{"formula": "Sr3Ga2O6", "sg": "I4/mmm, no. 139", "case": "copper dopant on a gallium site", "xc": "the study of a defect (r2SCAN, against HSE06's band edges)", "formation energy of the defect with the Fermi level at mid-gap, under growth conditions that favour it [eV]": 0.56}
{"formula": "(1 1 0) Al2GeTe surface", "sg": "I-42d, no. 122", "xc": "r2SCAN+rVV10", "specific surface energy [J m-2]": 0.79}
{"formula": "KSnAs", "sg": "P63mc", "xc": "r2SCAN", "ρ [g/cm3]": 4.06, "signed distance to the hull of all other phases (positive above) [meV per atom]": -38, "crystal binding energy relative to isolated atoms [eV atom⁻¹]": 2.81}
{"formula": "VWAsP", "sg": "Pmn21, no. 31", "xc": "r2SCAN+rVV10", "volume per atom [Å³ per atom]": 14.8}
{"formula": "ZrTiAl", "sg": "P63/mmc, no. 194", "xc": "r2SCAN", "ρ [g/cm3]": 4.96, "signed distance to the hull of all other phases (positive above) [meV per atom]": 35, "crystal binding energy relative to isolated atoms [eV atom⁻¹]": 5.02, "Fermi-level density of states [per eV per atom]": 0.93}
{"formula": "(0001) K2HfO3 surface", "sg": "P63/mcm, no. 193", "xc": "r2SCAN", "specific surface energy [J m-2]": 0.71}
{"formula": "(1 1 1) Th3ScN surface", "sg": "Pm-3m, no. 221", "xc": "r2SCAN", "specific surface energy [J m-2]": 1.22}
{"formula": "(1 0 1) chalcopyrite copper aluminum telluride surface", "xc": "r2SCAN", "specific surface energy [J m-2]": 0.43}
{"formula": "CuAu-I ordered InGaAs2", "sg": "P-4m2", "xc": "HSEsol", "volume per atom [Å³ per atom]": 24.9}
{"formula": "Ca12Bi7ScGe12O48", "sg": "R-3, no. 148", "xc": "r2SCANh", "net spin moment [Bohr magnetons per atom]": 0.00}
{"formula": "ZnAlON", "sg": "Pna21, no. 33", "xc": "r2SCAN", "enthalpy of formation [eV atom⁻¹]": -1.70}
{"formula": "CrP3O9 (chromium metaphosphate)", "sg": "P21/c, no. 14", "xc": "r2SCAN+U", "ρ [g/cm3]": 2.50, "signed distance to the hull of all other phases (positive above) [meV per atom]": -46}